Task: estimate the HSE06 result for interstitial C next to interstitial O in diamond cubic Si (Fd-3m) (charge +1, spin 1/2, about Cs symmetry, nucleus: Si with 4 Si at 2.32 to 2.36 Å, 3.42 Å from the atom with the most spin, mean of 2 alike) (remark: sensitive to the k-mesh).
Answer: Voronoi atomic spin population ρ 0.039 electrons, s-projected spin magnetization within the atom's PAW sphere 0.003 electrons, l = 1 component of the spin population in the atom's PAW sphere 0.016 electrons and Nd↑ − Nd↓ in the atom's PAW sphere 0.001 electrons